Calculated properties

r2SCAN run on amorphous InGaZnO4 of low density (4.75 g/cm³), In atom (bonded to 5 O; 3.48 Å from the defect) at interstitial H (charge -1; as H on metal; nearest metals In at 1.8 Å, Ga at 2.7 Å, Zn at 2.8 Å, Ga at 3.1 Å and In at 3.3 Å) (remark: not checked against measurements; a learned potential made the glass; usually not the lowest form at this charge; without the cell's charged background, about 0.2 eV higher per unit of positive charge; with the core hole its sign may differ) finished: initial-state indium 1s core-electron binding energy minus its mean value in the film without defects = 0.00 eV, initial-state In 1s core-level shift (CLS) from the same atom's binding energy in the pristine structure = 0.09 eV